We ran rev-vdW-DF2//r²SCAN+rVV10 on the reaction Cl(g) → Cl(surface) on monolayer MoS2, after adsorbing 8.6 Cl per nm² (1.40 nm² cell) (remark: not checked against measurements; a rebuilt layer, which a real surface needn't reach) and found that its mean differential reaction energy over the range from zero to this coverage is -1.33 eV.